{"compound": "trigonal CdMgZn2Se2S2", "space_group": "#156", "system": "4:4 superlattice", "method": "PBE0@PBE", "computed band-gap energy [eV]": 2.5}
{"compound": "orthorhombic Mg2CdAsP", "space_group": "#25", "system": "1:1 superlattice", "method": "PW91", "density of states within about 0.4 eV of the Fermi energy [states/eV per atom]": 0.140}
{"compound": "cubic barium metastannate", "space_group": "#221", "method": "HSE06", "computed band-gap energy [eV]": 2.4, "observed": "band gap 3.1 eV (perovskite)"}
{"compound": "CsRbCu2S4", "space_group": "Amm2", "system": "1 + 1 superlattice", "method": "r²SCAN+D3(BJ)", "remark": "doubtful", "reciprocal of the direction-averaged inverse hole effective mass [m_e]": 1.415}
{"compound": "GaSb", "system": "sheet, two layers, turned 180°, Sb over Ga", "method": "r²SCAN+D3(BJ)", "cell parameter a [Å]": 3.482, "average nearest-neighbor distance ⟨dNN⟩ [Å]": 2.752, "out-of-plane distance between the outermost atoms [Å]": 15.03, "center-to-center interlayer distance [Å]": 9.300}
{"compound": "Bi2O2Te", "space_group": "I4/mmm", "method": "PBE", "E_form [eV/atom]": -0.9}
{"compound": "TiSe2", "system": "sheet, two layers, parallel, Se over a deeper Se", "method": "PBE+D3(BJ)", "computed band-gap energy [eV]": 0.0}
{"compound": "ZnSnO2", "space_group": "P4/nmm", "system": "4 + 4 superlattice", "method": "PBE+D3(BJ)", "computed band-gap energy [eV]": 0.7}
{"compound": "tetragonal Ta4MoWCo2", "space_group": "#123", "system": "1:1 superlattice", "method": "LDA", "net magnetic moment μ [Bohr magnetons per atom]": 0.2}
{"compound": "trigonal VSnS4", "space_group": "#164", "method": "RPBE", "density of states within about 0.4 eV of the Fermi energy [states/eV per atom]": 0.397, "spin polarisation in the vicinity of the Fermi level [%]": 80.05, "max. atomic spin moment ms [μB]": 1.059}
{"compound": "monoclinic Nb2AsP", "space_group": "#8", "method": "PBE", "E_form [eV/atom]": -0.9}
{"compound": "tetragonal Cs2IBr", "space_group": "#123", "system": "1:1 superlattice", "method": "PET-OMat-S (machine-learned potential)", "bulk modulus B0 [GPa]": 11}
{"compound": "FeB-type titanium monosilicide", "method": "r2SCAN", "V/N [Å3/atom]": 15}
{"compound": "trigonal GeSiCSn", "space_group": "#156", "method": "WC", "remark": "doubtful: it includes the strain energy of another functional's geometry", "E_form [eV/atom]": 0.4}
{"compound": "trigonal Ta3Ti3BSi2", "space_group": "#157", "system": "2:2 superlattice", "method": "PET-OMAD-S (machine-learned potential)", "bulk modulus B0 [GPa]": 174}
{"compound": "hexagonal LiScS2", "space_group": "#187", "method": "PBEsol", "cell parameter a [Å]": 4.348, "unit-cell edge length c [Å]": 4.997, "mass density [g/cm3]": 2.355, "average nearest-neighbor distance ⟨dNN⟩ [Å]": 2.498, "mean interatomic distance between sulfur and its 5 nearest neighbouring atoms [Å]": 2.506}
{"compound": "WSeTe", "system": "sheet, two layers, parallel, Te over a hollow", "method": "PBE+D3(BJ)", "remark": "doubtful", "IP [eV]": 5.3}
{"compound": "orthorhombic K2La2BiSb", "space_group": "#44", "system": "1:1 superlattice", "method": "PBEsol", "density of states within about 0.4 eV of the Fermi energy [states/eV per atom]": 0.677}
{"compound": "orthorhombic LiSbSe2", "space_group": "#59", "method": "r2SCAN", "cell parameter a [Å]": 4.036, "b lattice parameter [Å]": 5.638, "unit-cell edge length c [Å]": 8.234, "mass density [g/cm3]": 5.080, "average nearest-neighbor distance ⟨dNN⟩ [Å]": 2.735, "mean interatomic distance between lithium and its 6 nearest neighbouring atoms [Å]": 2.848}
{"compound": "MoTe2", "system": "sheet, two layers, parallel, Te over Te", "method": "HSE06@PBE", "IP [eV]": 4.9}
{"compound": "germanium carbide", "system": "two-dimensional crystal, bilayer, one layer rotated by 180°, C directly above Ge", "method": "HSE06", "EA [eV]": 2.7}
{"compound": "hexagonal NbWSe2S2", "space_group": "#187", "system": "2:2 superlattice", "method": "vdW-DF-cx", "remark": "doubtful", "density of states within about 0.4 eV of the Fermi energy [states/eV per atom]": 0.418}
{"compound": "rhombohedral SnPbZrRuO6", "space_group": "#160", "system": "2:2 superlattice", "method": "MACE-MPA-0 (machine-learned potential)", "V/N [Å3/atom]": 14}
{"compound": "rhombohedral Sn2ZrRuO6", "space_group": "#160", "method": "PBEsol", "remark": "doubtful: it includes the strain energy of another functional's geometry", "E_form [eV/atom]": -1.7}
{"compound": "SnBiSbTe4", "system": "two-dimensional crystal, two monolayers stacked with a 180° twist, tellurium above tellurium", "method": "HSEsol", "computed band-gap energy [eV]": 0.9}
{"compound": "tetragonal TaNbO4F2", "space_group": "#123", "system": "1:1 superlattice", "method": "PBE", "remark": "doubtful", "reciprocal of the direction-averaged inverse hole effective mass [m_e]": 1.699}
{"compound": "MoTeSe", "space_group": "R3m", "method": "optB88-vdW", "E_form [eV/atom]": -0.4}
{"compound": "Nb6IrAu", "space_group": "Pm-3", "system": "1 + 1 superlattice", "method": "PET-MAD-S 1.6 (machine-learned potential)", "V/N [Å3/atom]": 17}
{"compound": "tetragonal CoNiSi2Ge2", "space_group": "#123", "system": "2:2 superlattice", "method": "PBE", "V/N [Å3/atom]": 14}
{"compound": "BiSbSe2Te", "system": "sheet, two layers, parallel, Se over Se", "method": "HSE06", "computed band-gap energy [eV]": 1.2}
{"compound": "hexagonal TaNb5N6", "space_group": "#189", "method": "PBE", "density of states within about 0.4 eV of the Fermi energy [states/eV per atom]": 0.197}
{"compound": "Cd2TeSe", "space_group": "P4/nmm", "system": "4 + 4 superlattice", "method": "PBEsol", "remark": "doubtful: the k-mesh, or the interpolation on it, may be too coarse", "density of states within about 0.4 eV of the Fermi energy [states/eV per atom]": 0.264}